Computed values

formula & space group & functional & optical reflectivity R at 450 nm [%] & optical reflectivity R at 550 nm [%] & optical reflectivity R at 633 nm [%] & optical reflectivity R at 650 nm [%] \\
\hline
orthorhombic Sc$_2$Ni$_3$B$_6$ & Cmmm, orthorhombic & r²SCAN & 50 & 53 & 56 & 57 \\
tetragonal Sr$_2$Ag$_3$ZnSn$_4$ & P$\bar{4}$m2, tetragonal & r²SCAN & 50 & 47 & 43 & 45 \\
tetragonal La$_2$Pd$_4$Zn$_3$Al & P$\bar{4}$m2, tetragonal & r²SCAN & 49 & 59 & 60 & 60 \\
TaCuTe₂ & #11 & r²SCAN & 41 & 38 & 37 & 37 \\
SrIn5 & P6/mmm & r²SCAN & 79 & 82 & 83 & 83 \\
UNi2Ge2 & I4/mmm & r²SCAN & 36 & 45 & 50 & 49 \\
tetragonal LaCu$_2$ZnAl & I$\bar{4}$m2, tetragonal & r²SCAN & 53 & 58 & 57 & 57 \\
Nb4CN & C2/m & r²SCAN & 52 & 52 & 52 & 53 \\
orthorhombic Mg$_6$PdIn$_5$ & Cmmm, orthorhombic & r²SCAN & 78 & 79 & 74 & 74 \\
rhombohedral Gd2Fe17 & R-3m & r²SCAN & 52 & 53 & 55 & 55 \\
CaCu3Ga4 & P4/mmm & r²SCAN & 61 & 73 & 69 & 71 \\
Cu8Zn2Si & C2/m & r²SCAN & 48 & 65 & 83 & 84 \\
Ba2Ag3In4Ge & P-4m2 & r²SCAN & 50 & 55 & 61 & 62 \\
La2ZnSn2 & C2/m & r²SCAN & 48 & 51 & 50 & 51 \\
cubic ZrCo$_2$Zn & Fm$\bar{3}$m, cubic & r²SCAN & 55 & 50 & 53 & 54 \\
tetragonal Y$_2$TiRuSi$_2$ & P$\bar{4}$m2, tetragonal & r²SCAN & 44 & 43 & 52 & 52 \\
Mg4AgIn2 & Cmmm & r²SCAN & 76 & 73 & 73 & 72 \\
orthorhombic Zr$_2$VCo$_2$ & Immm, orthorhombic & r²SCAN & 56 & 62 & 64 & 64 \\
La4Os6O19 & I23 & r²SCAN & 25 & 18 & 16 & 16 \\
tetragonal Li$_4$AgGaAl$_2$ & P$\bar{4}$m2, tetragonal & r²SCAN & 49 & 38 & 38 & 39 \\
TaNb2Mo & I4/mmm & r²SCAN & 56 & 54 & 57 & 58 \\
tetragonal Sn$_3$As$_2$P & I4/mmm, tetragonal & r²SCAN & 73 & 75 & 70 & 68 \\
tetragonal MgGa$_2$Bi & P4/mmm, tetragonal & r²SCAN & 77 & 74 & 74 & 75 \\
tetragonal La$_2$Pt$_3$InSi$_4$ & P$\bar{4}$m2, tetragonal & r²SCAN & 47 & 45 & 45 & 45 \\